Calculated properties

Within PET-OMat-S (machine-learned potential), Mg₂PbSnSe₄ (space group P2/m) is found to have a shear modulus (Hill average) of 27.55 GPa, a Young's modulus (Hill average) of 70.68 GPa, a Poisson's ratio (Hill average) of 0.283, a longitudinal speed of sound in a polycrystal of 3.980 km/s, a transverse speed of sound in a polycrystal of 2.191 km/s and an elastic Debye temperature of 248.8 K.